First-principles data

clean Pt(111), reaction Mo(PhEt)2 → C16H19Mo* + H* (by C-H scission; Mo(PhEt)2 = bis(ethylbenzene)molybdenum), lateral cell area: 1.07 nm² / RPBE//r²SCAN+rVV10 (remark: r2SCAN+rVV10 missed its lab check on barriers; a structure isn't fully relaxed; crowded by its periodic images; its electronic state is in doubt) / apparent barrier (transition state vs. separated reactants): 1.83 eV
amorphous Si36N22C28H54 (SiCN:H, [H] = 39 at.%), reaction Si-CH3 + H2S → Si-SH + CH4 of one molecule with one Si-CH3 bond, at a typical Si–C linkage of 1.86 Å, target Si bonded to 2 N and 2 C, leaving C to 3 H and 1 Si, with Si–C–X angles of 110°, 111° and 112° / r²SCAN+rVV10 (remark: barely checked against measurements; the glass is a bond-switching model; probably about 0.2 eV too low, to judge by coupled cluster on molecules) / barrier height ΔE‡ relative to the infinitely separated molecule and glass: 2.03 eV / reaction barrier measured from the molecule's most stable state beside the bond: 2.26 eV
clean Ru(0001), reaction Ru(tmm)(CO)3 → Ru(tmm)(CO)3* (between the inhibitors; Ru(tmm)(CO)3 = tricarbonyl(trimethylenemethane)ruthenium) at a full inhibitor layer of thiophene (bound by thiophene → C4H4S*; 2.5 per nm²), less one molecule per cell,, lateral cell area: 1.57 nm² / r²SCAN+rVV10 (remark: not checked against measurements; the top may be a constrained point on the way into the layer) / apparent barrier (transition state vs. separated reactants): -0.59 eV / E_a from the adsorbed state: 0.25 eV
dried amorphous SiO2 with 1.4 × 10¹⁴ free OH/cm² and strained, exposed surface Si, reaction HfCp(NMe2)3 → Hf(C5H5)(NMe2)2* + NMe2* (opening one of the surface's Si-O bonds; HfCp(NMe2)3 = (cyclopentadienyl)tris(dimethylamido)hafnium), lateral cell area: 1.45 nm² / rev-vdW-DF2//r²SCAN+rVV10 (remark: r2SCAN+rVV10 missed its lab check on barriers; a lower path may exist; an unconfirmed saddle; one patch of a glass that a learned potential made; the slab has a lower form) / apparent barrier (transition state vs. separated reactants): -1.99 eV